Calculations on an O vacancy with 2 H atoms added near the interface between amorphous Al₂O₃ and monolayer WSe₂ (1.7 Å into the amorphous Al2O3 from interface 1) with HISS (remark: one site in one model; a metastable level in HSE06; includes a wider rearrangement of the stack; the same calculation in HSE06 missed its lab check) yield a transition level above valence band of monolayer WSe2 (+2/+1) of 1.54 eV and a transition level above valence band of monolayer WSe2 (+1/0) of 0.32 eV.

With TASK, we obtain for a Se vacancy with added F near the interface of h-BN on monolayer WSe2 (1.6 Å into the monolayer WSe2 from interface 1) (remark: one site in one model; one charge is only metastable; includes a wider rearrangement of the stack; the same calculation in HSE06 missed its lab check) a transition level above valence band of monolayer WSe2 (0/-1) of 1.57 eV and a transition level above valence band of monolayer WSe2 (-1/-2) of 1.86 eV.

Calculations on an O vacancy near the interface between amorphous HfO₂ and monolayer WSe₂, HfO₂ on top (5.2 Å into the amorphous HfO2 from interface 1, at a site bonded to 4 Hf) with TASK (remark: one site in one model; a nearby site is lower; a lower state of another sort isn't counted; a lower structure may be missing; the same calculation in HSE06 missed its lab check) yield a transition level above valence band of monolayer WSe2 (+2/0) of 1.36 eV.